Simulation summary

Formula & Space group & Case & Theory & Remark & Isotropic ⁹¹Zr HFCC [MHz] \\
\hline
HZO & Pc & yttrium substitutional on zirconium paired with an yttrium substitutional on zirconium (YZr–YZr), polar orthorhombic phase, Hf and Zr in alternate (001) planes, charge -1, spin 1/2, about C1 symmetry, nucleus: Zr with 7 O at 1.98 to 2.27 Å, 3.09 Å from the atom with the most spin & PBEsol on HSE06 geometries & this charge is never the stable one; the isotropic part is numerically unsure by about 3 MHz; the isotropic part lacks core polarization & 2.75 \\